Calculated properties

HISS gives an interstitial O atom close to the interface of a-Al2O3 with bixbyite-type In2O3(001) (0.0 Å into the amorphous Al2O3 from interface 2, bonded to 1 Al + 1 In + 1 O at charge +2, bonded to 4 In at charge -2) (remark: one site in one model; not converged with the cell's size; the same calculation in HSE06 missed its lab check) a thermodynamic charge transition level ε(+2/0) above the valence-band maximum of bixbyite In2O3 of 1.84 eV.